a-InGaZnO4 cooled at a rate of 3 × 10¹² K/s, Ga atom (bonded to 4 O; to 5 O without the defect; 2.98 Å from the defect) at an O vacancy holding one H (charge -1; as H on metal; the missing O was bonded to 1 Ga and 2 Zn; nearest metals Ga at 1.8 Å, Zn at 2.0 Å, Zn at 2.7 Å, Ga at 3.0 Å and Ga at 3.3 Å) by LAK on r2SCAN geometries (remark: such values missed their lab check; a learned potential made the glass; metals trap two of the electrons, and in HSE06 such forms are almost never as stable as charge +1; includes a lasting rearrangement of the glass; the sign means little, as η is near 1) => C_Q(⁷¹Ga) -18.0 MHz